With r2SCAN+rVV10, we obtain for HfTaTe4 (space group P2/m) a density of 8.36 g/cm³, an energy above competing phases of 44 meV/atom, a cohesive energy of 4.83 eV/atom and a states at Fermi level of 0.44 per eV per atom.
With PBE, we obtain for Li2MgGe (space group P63/mmc) a formation energy of -0.33 eV/atom.
Calculations on Ir3SbS4 (space group C2) with r2SCAN+rVV10 yield a volume of 16.9 Å³/atom.
With r2SCAN+rVV10, we obtain for NaBeSb (space group P63/mmc) a magnetic moment of 0.00 μB/atom.
With r2SCAN, we obtain for Cr6PtSi (space group Pm-3) a shear modulus of 93 GPa and a Young's modulus of 219 GPa.
Calculations on AgNbS2 (space group P6_3/mmc) with r2SCAN yield a density of 6.23 g/cm³ and a cohesive energy of 4.66 eV/atom.
With r2SCAN, we obtain for KLiSr2F6 (space group Cmc2_1) a volume of 16.6 Å³/atom.
With r2SCAN+rVV10, we obtain for LiFeSe2 (space group I-42d) a formation energy of -0.76 eV/atom.
Calculations on SrBeF4 (space group I41/a) with PBE yield a density of 3.74 g/cm³ and a cohesive energy of 5.27 eV/atom.
Calculations on spinel cobalt ferrite (space group Fd-3m) with r2SCAN yield a density of 5.29 g/cm³, a cohesive energy of 5.15 eV/atom and a states at Fermi level of 0.272 per eV per atom. When it is measured, the density is 5.3 g/cm³ (given as specific gravity).
Calculations on bismuth copper oxysulfide (BiCuOS) (space group P4/nmm) with r2SCAN yield a density of 8.29 g/cm³, an energy above competing phases of -27 meV/atom and a cohesive energy of 3.76 eV/atom.
Calculations on RbCrCl3 (space group P4/mbm) with constrained RPA (on PBEsol's bands without spin) yield a repulsion U in the frontier d bands by constrained RPA of 4.5 eV, a Hund's coupling J in the frontier d bands by constrained RPA of 0.45 eV, a ratio U/W of the frontier d bands by constrained RPA of 1.58 and a ratio of the cost of moving an electron between two ions to its orbitals' spread by hopping of 1.43.